Within r2SCAN, the La-Y-Ru compound LaY2Ru2 (P4/mbm) is found to have an average atomic basin volume of lanthanum from Bader analysis of 25.0 Å3, an average atomic basin volume of yttrium from Bader analysis of 15.9 Å3 and an average atomic basin volume of ruthenium from Bader analysis of 29.1 Å3.

C20H11ClN2O2 (P-1) was studied in r2SCAN+rVV10, where its average atomic basin volume of carbon from Bader analysis equals 10.0 Å3, its average atomic basin volume of hydrogen from Bader analysis equals 6.5 Å3, its average atomic basin volume of oxygen from Bader analysis equals 15.3 Å3, its average atomic basin volume of nitrogen from Bader analysis equals 13.2 Å3 and its average atomic basin volume of chlorine from Bader analysis equals 29.5 Å3.